[r2SCAN with semicore states] InGaZnO4 (amorphous), 24 Zn atoms, defect-free, quenched sample 5 (remark: such values missed their lab check; a learned potential made the glass): overall mean magnitude of the ⁶⁷Zn NMR quadrupolar coupling C_Q = 20.2 MHz, ⁶⁷Zn QCC C_Q (mean magnitude over the 13 atoms with oxygen coordination number 4) = 22.0 MHz, ⁶⁷Zn QCC C_Q (mean magnitude over the 10 atoms with oxygen coordination number 5) = 18.3 MHz
[DFT-PBEsol] carbon at the coincidence-lattice interface of molybdenum (110) with the oxygen-terminated (0001) face of α-quartz SiO2, one solute atom per 1.19 nm², matched at 17:6 surface cells, rotated by 4.7°, SiO2 strained by -0.9% and -4.3% (remark: not checked against measurements; an idealized interface, with no sites tried inside the SiO2; the partner has distorted): minimum segregation energy over all sites, relative to an interstitial site in bulk Mo (negative if bound) = -1.31 eV